We ran HSE06 on N on O's site in amorphous InGaZnO4 (cooled at 270 K/ps) (at an O site originally bonded to Ga at 1.82 Å, In at 2.13 Å, In at 2.18 Å, Fermi level at the conduction band minimum, against ½N2 and ½O2) (remark: a learned potential made the glass; not checked against measurements, and a related check on crystals missed; a single hole may be bound too weakly; one site in one model) and found that its formation energy of the defect in the 0 charge state is 4.51 eV.